Ag3In8Ga(021) (C2, No. 5) | DFT (r2SCAN) | surface energy: 0.6 J/m2
Cu9Cd3GeSb3Se13 (R3, No. 146) | DFT (r2SCAN) | shear modulus G: 20 GPa | tensile modulus: 53 GPa
YGaAl (P-6m2, No. 187) | DFT (r2SCAN) | shear modulus G: 56 GPa | tensile modulus: 135 GPa
rock-salt barium monotelluride, carriers: holes, per-atom: 0.1 | DFT (r2SCAN) | r2SCAN T_c for p-type doping of 0.1 holes per atom: 0.0 K | anisotropic T_c at a doping of 0.1 holes per atom (r2SCAN): 0.0 K | r2SCAN λ_ep at a hole doping of 0.1 h⁺/atom: 0.14 | ω_log (r2SCAN, 0.1 holes/atom): 7.1 meV
NiPd3O8 (R-3m, No. 166) | hybrid DFT (HSE06) | calculated lowest direct bandgap: 2.91 eV
La5Ir3 (I-4) | DFT (r2SCAN) | magnetic moment: 0.0 Bohr magnetons per atom
LiScS2 (R-3m) | DFT (r2SCAN) | shear modulus G: 39 GPa | tensile modulus: 97 GPa
Tl3CuIn4Se8 (P2_1, No. 4) | r2SCAN+rVV10 | V/N: 28 Å³ per atom
La3CuO6 (P2/m, No. 10) | r2SCAN+U | ΔH_f: -3.0 eV/atom
CoFe2Te3 (Imm2) | DFT (r2SCAN) | bulk modulus: 47 GPa
AlSnF5 (P2_12_12_1, No. 19) | r2SCAN0 | V/N: 13 Å³ per atom
CsRbZnSiTe4 (C2/c, No. 15), without spin polarization | hybrid DFT (HSE06) | ΔH_f: -0.7 eV/atom
MgHfN2 (R-3m, No. 166) | hybrid DFT (HSE06) | calculated lowest direct bandgap: 3.45 eV | calculated energy gap including spin-orbit interaction: 2.12 eV
Lu7SbSe7 (F-43m), (100) surface | DFT (r2SCAN) | surface energy: 0.5 J/m2
MgBe2Cl6 (I-42d, No. 122) | hybrid DFT (HSE06) | calculated VBM–CBM gap: 7.3 eV
Cs2Cd7SnSe10 (C2/c) | r2SCAN+rVV10 | ΔH_f: -0.8 eV/atom
Zn3Sn2P4Te (F222) | r2SCAN+rVV10 | ΔH_f: -0.3 eV/atom
Cd4SbP3 (P2_1, No. 4) | r2SCAN+rVV10 | mass per unit volume: 5.98 g cm⁻³ | E_hull (compound itself excluded from the hull): 43 meV per atom | energy of cohesion: 2.43 eV/atom
Sr2InO(OH)3 (R3m, No. 160), gap: G0W0 | G0W0@r2SCAN | calculated minimum direct G0W0 band gap without excitonic effects: 3.19 eV
SrAgHfTaO6 (P21) | DFT (r2SCAN) | magnetic moment: 0.0 Bohr magnetons per atom
rhombohedral elemental phosphorus | DFT (r2SCAN) | phonon-limited electrical resistivity at 300 K in the lowest-resistivity direction: 37.75 uOhm cm
Pd2Pb5Te2(10-17) (R-3m, No. 166) | r2SCAN+rVV10 | workfunction: 4.2 eV
HfTaN2 (R-3m, No. 166) | DFT (r2SCAN) | magnetic moment: 0.0 Bohr magnetons per atom
BaLa4O6 (C2/m, No. 12) | DFT (r2SCAN) | lowest of the three principal plasma energies: 0.29 eV | intermediate principal plasma energy normalized to the largest: 0.93 | solar absorptivity of a planar surface: 62 % | light transmittance τ_v of a layer of thickness 10 nm under daylight illumination: 86 % | Q_LSP (−ε′/ε″) at 633 nm: 0.28 | reflectance (633 nm): 28 %
ErZr3Hg4 (Im-3m) | DFT (r2SCAN) | shear modulus G: 29.5 GPa | tensile modulus: 80.8 GPa
V2SiO5 (P-1, No. 2) | r2SCAN+U | shear modulus G: 85 GPa | tensile modulus: 217 GPa
Y2CTe (Fd-3m) | DFT (r2SCAN) | mass per unit volume: 5.86 g cm⁻³ | E_hull (compound itself excluded from the hull): 77 meV per atom | energy of cohesion: 5.55 eV/atom | electronic density of states at the Fermi level N(E_F): 0.06 per eV per atom
KBaCu2Sb2 (P-3m1, No. 164) | r2SCAN+rVV10 | shear modulus G: 23 GPa | tensile modulus: 58 GPa
W4SiO12 (C2/c, No. 15), temperature: 300 | Boltzmann equation in the hybrid HSE06 | mean relative phonon linewidth at 300 K (BTE, HSE06): 2.46 % | coherence (tunnelling) conductivity normalised to total κ_L at 300 K (HSE06 + BTE): 17.44 %
MgAu2O4(010) (C2/c, No. 15) | DFT (r2SCAN) (remark: may be polar) | surface energy: 2.2 J/m2
RuIn3 (P42/mnm) | DFT (r2SCAN) | shear modulus G: 54 GPa | tensile modulus: 135 GPa
Mg5Fe(CO3)6 (P-3, No. 147) | DFT (r2SCAN) | largest atomic magnetic moment: 3.46 μB | magnetization: 0.00 T | magnetic energy difference ΔE = E_other − E_FM (lowest-energy other order): -1 meV per magnetic atom